First-principles data

At the DFT (PBEsol) level, a Co-for-Fe substitution (10-fold site) in Fe6B2Si (Immm, orthorhombic) (site fraction 1/24) shows a substitutional energy of -0.13 eV.
According to r2SCAN+SOC, Ba2Ag3PdZn4 (C222) has an average DOS within approximately ±0.4 eV of the Fermi level of 0.437 states/eV per atom.